Simulation summary

1. copper bismuth sulfide (CuBiS3) (R-3c, No. 167), under an applied pressure of 6 GPa: PBE+D3 (remark: doubtful) D(E) averaged from about 0.2 eV below to about 0.2 eV above EF 0.441 states/eV per atom
2. ScCoBC (P4mm): PBEsol D(E) averaged from about 0.2 eV below to about 0.2 eV above EF 0.579 states/eV per atom
3. TiCu (R-3m): PBEsol D(E) averaged from about 0.2 eV below to about 0.2 eV above EF 1.087 states/eV per atom, average vF 3.440 10⁵ m/s
4. In2SbAlAs4 (P3m1): PBEsol (remark: doubtful) D(E) averaged from about 0.2 eV below to about 0.2 eV above EF 0.112 states/eV per atom
5. Ru3Ni (P-6m2), +3% biaxial strain in the (0001) plane, other dimensions held: PBEsol D(E) averaged from about 0.2 eV below to about 0.2 eV above EF 1.024 states/eV per atom, average vF 3.938 10⁵ m/s, E(ε) − E(0) 48.55 meV atom⁻¹, average in-plane normal stress (+ tensile, − compressive) 18.79 GPa
6. tantalum tungsten selenide (TaWSe4), two-dimensional crystal, +2.4% uniaxial strain along the shortest lattice vector: PBE D(E) averaged from about 0.2 eV below to about 0.2 eV above EF 0.494 states/eV per atom, E(ε) − E(0) 5.517 meV atom⁻¹, σ2D (uniaxial, tensile positive) 2.207 N/m
7. AlB2-type YB2 (P6/mmm, No. 191), ε_biax = +2.4% in the (0001) plane: r2SCAN D(E) averaged from about 0.2 eV below to about 0.2 eV above EF 0.273 states/eV per atom, average vF 6.528 10⁵ m/s, E(ε) − E(0) 16.54 meV atom⁻¹, average in-plane normal stress (+ tensile, − compressive) 8.794 GPa
8. ordered GaTe0.5S0.5 (P4/mmm, No. 123), under an applied pressure of 1 GPa: SCAN D(E) averaged from about 0.2 eV below to about 0.2 eV above EF 0.295 states/eV per atom, average vF 9.964 10⁵ m/s
9. intermetallic Ni4AuCuSn2 (Amm2, No. 38), +1% strain applied along the [100] axis: SCAN D(E) averaged from about 0.2 eV below to about 0.2 eV above EF 0.561 states/eV per atom
10. cubic LaCoO3 (Pm-3m), at 10 GPa: WC D(E) averaged from about 0.2 eV below to about 0.2 eV above EF 0.794 states/eV per atom, degree of spin polarisation around EF -77.52 %
11. ReWS3Te (P3m1, No. 156): PBE+D3(BJ) D(E) averaged from about 0.2 eV below to about 0.2 eV above EF 0.349 states/eV per atom
12. HfWTe4 (P2/m): r2SCAN D(E) averaged from about 0.2 eV below to about 0.2 eV above EF 0.555 states/eV per atom